Simulation summary

* Chevrel phase LiMo6Se8, after r2SCAN structural relaxation: LAK G/A (ballistic) across (0001) 0.172 ×10¹⁵ S/m², G/A (ballistic) across (10-10) 0.170 ×10¹⁵ S/m², G/A (ballistic) across (11-20) 0.165 ×10¹⁵ S/m², G/A (ballistic) across (10-11) 0.162 ×10¹⁵ S/m²
* Zr2CS MAX phase (space group P63/mmc), r2SCAN structure: PBEsol G/A (ballistic) across (0001) 0.178 ×10¹⁵ S/m², G/A (ballistic) across (10-10) 0.278 ×10¹⁵ S/m², G/A (ballistic) across (11-20) 0.276 ×10¹⁵ S/m², G/A (ballistic) across (10-11) 0.276 ×10¹⁵ S/m²